Calculated properties

formation of the loosely bound complex ZrF3(PH3)⁻ and a free F atom by DEA to ZrF4(PH3) in the gas phase
functional: B2GP-PLYP-D3(BJ)//ωB97X-D3(BJ)
remark: not checked against measurements
thermodynamic energy threshold E_thr at 0 K: 6.05 eV

the gas-phase dissociative ionization e⁻ + GeCl2(SMe2) → GeCl2 + Me2S⁺ + 2 e⁻
functional: CCSD(T)//ωB97X-D3(BJ)
remark: not checked against measurements
thermodynamic energy threshold E_thr at 0 K: 9.43 eV

gas-phase dissociative electron attachment e⁻ + NbF4(OtBu) → NbF3(OtBu)⁻ + F
functional: ωB97M-V//ωB97X-D3(BJ)
remark: not checked against measurements
thermodynamic energy threshold E_thr at 0 K: 4.11 eV

dissociative ionization of gas-phase Ge(GeH3)Cl3 by electron impact to give Ge(GeH3)Cl2⁺ + Cl + 2e⁻
functional: CCSD(T)//ωB97X-D3(BJ)
remark: not checked against measurements
thermodynamic energy threshold E_thr at 0 K: 11.37 eV

gas-phase ion-pair formation e⁻ + Ti(NMe2)3(SMe) → Ti(NMe2)3⁺ + SMe⁻ + e⁻
functional: PBE0-D3(BJ)//ωB97X-D3(BJ)
remark: not checked against measurements
thermodynamic energy threshold E_thr at 0 K: 7.23 eV

gas-phase electron-impact process W(CO)5·py + e⁻ → W(CO)5 + py⁺ + 2 e⁻, py: pyridine
functional: r2SCAN-D4//ωB97X-D3(BJ)
remark: not checked against measurements
thermodynamic energy threshold E_thr at 0 K: 10.51 eV

gas-phase dissociative electron attachment e⁻ + Hf(NMe2)3(NSi2H6) → Hf(NMe2)2(NSi2H6)⁻ + NMe2
functional: PBE0-D3(BJ)//ωB97X-D3(BJ)
remark: not checked against measurements
thermodynamic energy threshold E_thr at 0 K: 3.44 eV

gas-phase dissociative ionization e⁻ + Ti(SiH3)(NMe2)3 → Ti(SiH3)(NMe2)2 + NMe2⁺ (rearranged) + 2 e⁻
functional: B2GP-PLYP-D3(BJ)//ωB97X-D3(BJ)
remark: not checked against measurements
thermodynamic energy threshold E_thr at 0 K: 9.62 eV

gas-phase dissociative electron attachment e⁻ + V(NHMe)4 → V(NHMe)3 + NHMe⁻
functional: r2SCAN-D4//ωB97X-D3(BJ)
remark: not checked against measurements
thermodynamic energy threshold E_thr at 0 K: 2.99 eV

gas-phase ion-pair formation e⁻ + YCp2Br → YCpBr⁺ + Cp⁻ + e⁻
functional: B2GP-PLYP-D3(BJ)//ωB97X-D3(BJ)
remark: not checked against measurements
thermodynamic energy threshold E_thr at 0 K: 8.46 eV

gas-phase dissociative electron attachment e⁻ + VH(OEt)3 → V(OEt)3 + H⁻
functional: PBE0-D3(BJ)//ωB97X-D3(BJ)
remark: not checked against measurements
thermodynamic energy threshold E_thr at 0 K: 1.49 eV

gas-phase ion-pair formation e⁻ + GaCl2(iPr-amd) → GaCl2⁻ + iPr-amd⁺ (rearranged) + e⁻, iPr-amd: N,N'-diisopropylacetamidinato
functional: ωB97M-V//ωB97X-D3(BJ)
remark: not checked against measurements
thermodynamic energy threshold E_thr at 0 K: 6.67 eV